monoclinic HfO2 (P2_1/c, #14), H–Sn defect pair (H_i–Sn_Hf), charge 0, spin 1/2, about C1 symmetry, nucleus: O with 3 Hf at 2.11 to 2.25 Å and 1 Sn at 2.18 Å, 2.18 Å from the atom with the most spin / PBEsol on HSE06 geometries (remark: this charge is never the stable one) / ¹⁷O A_iso -45.7 MHz / ¹⁷O anisotropic hfi parameter (A∥ − a)/2 -5.68 MHz / CQ(¹⁷O) -1.97 MHz / Voronoi atomic spin population ρ 0.047 electrons
alpha-quartz SiO2 (P3221), Fe on Si's site, charge 0, spin 2, about C2 symmetry, nucleus: O with 1 Si at 1.62 Å and 1 Fe at 1.74 Å, 1.74 Å from the atom with the most spin, mean of 2 alike / DD-PBE0 on HSE06 geometries / ¹⁷O A_iso -17.4 MHz / ¹⁷O anisotropic hfi parameter (A∥ − a)/2 5.91 MHz / CQ(¹⁷O) -5.23 MHz / Voronoi atomic spin population ρ 0.045 electrons